| formula | symmetry | functional | remark | m_e* [m₀] |
|---|---|---|---|---|
| NbCuNa2S4 | #121 | mBJ | doubtful | 1.12 |
| HfZr3O8 | P2/m | GAM | doubtful | 0.88 |
| CdLiRbS2 | #119 | LDA | - | 0.23 |
| Lu2S2Se | #71 | mTASK | - | 0.44 |
| MgPbSeTe | #160 | MVS | doubtful | 0.25 |
| Pb4ZnSSe4 | R3m | SCAN+rVV10 | - | 0.82 |
| Ga3Al4Sb7 | R3m | GGA-PBEsol | - | 0.04 |
| YLa3Se6 | #156 | r²SCAN | - | 0.69 |